Calculated properties

SiO₂(101) (α-cristobalite, 4.9 single silanols/nm²), reaction Zn-O-H* + Ti(OMe)4 → Zn-O-Ti(OMe)3* + MeOH (next cycle's ligand exchange; following O-H* + ZnMe2 → O-ZnMe* + CH4 and then O-ZnMe* + H2O → O-Zn(OH)* + CH4; the grafted Zn is bonded to one O and one OH of the surface), 1.63 nm² cell | r2SCAN+rVV10 | vacuum-aligned highest occupied eigenvalue of the initial slab -7.45 eV | E_LUMO of the slab vs. vacuum (before the step) -1.85 eV | transition-state shift in the cell's outward dipole with respect to the surface before the reaction step 0.79 e Å
single Re atom adsorbed on Mo(110) precovered with a (2×1) half monolayer of O in threefold hollows, including any reaction with the surface | PBEsol (remark: the same calculation in r2SCAN+rVV10 missed its lab check; it reacts with the surface, and a lower structure may well be missing) | binding energy relative to the free atom (positive = bound) 5.70 eV
unsupported 5-cation-layer HfO₂ (101) slab cleaved from the tetragonal P42/nmc phase, indexed on a 3.6 × 3.6 × 5.2 Å cell, with 1 × (3 O replaced by 2 N) on each face per 45 Å² cell | r2SCAN on r2SCAN+rVV10 geometries (remark: not checked against measurements; the bare film is only metastable; it may have no barrier to the lower form; only metastable) | E_sub per 2 N replacing 3 O (bare film reference, NH₃ source, H₂O by-product, negative if favorable) 5.127 eV
amorphous indium gallium zinc oxide with an atomic ratio of In:Ga:Zn = 1:3:6, O atom (neighbours Zn at 1.86 Å (which has 4 O), Zn at 1.89 Å (4 O), Zn at 1.89 Å (4 O)), defect-free, quenched sample 7, 1 eV broadening, energy scale calibrated to ZnO's measured peak | r2SCAN with a full core hole (remark: not checked against measurements; a learned potential made the glass) | oxygen K-edge photoabsorption cross section at peak 1 of 4 0.78 Mb | absolute height of the 2nd of 4 peaks in the oxygen K-edge absorption spectrum 0.99 Mb | O K-edge NEXAFS cross section at the 3rd of 4 maxima 0.49 Mb | O K-edge absorption cross section at the 4th of 4 peaks 0.45 Mb
β-Si₃N₄(0001) surface with 6.0 OH/nm² and 6.0 NH/nm², one impact of a neutral 50 eV Ar atom, incident along the normal, on a line that passes 1.51 Å from H 1.1 Å above the top and 0.44 Å from H 0.5 Å above the top, slab at 0 K, depths below the host's highest atom, negative above it | r2SCAN molecular dynamics (remark: one trajectory, not a mean) | ΔPE at 0.8 fs -0.03 eV | ΔPE at 5 fs 0.07 eV | ΔPE at 9.2 fs 1.05 eV | ΔPE at 13.4 fs 5.74 eV | ΔPE at 18.4 fs 15.52 eV | ΔPE at 24.9 fs 16.58 eV
clean Al(111) surface, N atom (in NH2; bonded to 2 H, and to 2 Al of the surface; one of 2 alike) of the adsorbed product of the step N2H4 → NH2* + NH2* (N2H4 dissociates at its N-N bond), coverage 0.91 per nm² | r2SCAN on r2SCAN+rVV10 geometries (remark: the product may have lower forms) | N Bader charge (ground state) -1.72 e | final-state Bader charge of N, including the core-hole charge -1.54 e | core-hole-induced increase in the adsorbate's Bader electron count (overestimates CT) 0.38
CH₃CH₂OH(ads) → CH₃CH₂O(ads) + H(ads) on Ru(0001) at a Cl precoverage of 5.9 nm⁻², 1.02 nm² cell | harmonic transition-state theory on optB88-vdW//rev-vdW-DF2 (remark: the same calculation in rev-vdW-DF2 missed its lab check on clean surfaces' barriers; any barrier to entering the layer is left out) | log10 of the reactive sticking probability at 300 °C, assuming no blocking by the layer -1.7
polar o-ZrO₂ co-doped on the cation sublattice with Sr (3.12%) and Mo (3.12%), stress-free, one quasi-random Zr30SrMoO64 cell, uniform polarization reversal with the polar and spacer layers swapping roles | HSE06 on r2SCAN+rVV10 geometries | calculated band gap Eg (at the transition state) 3.4 eV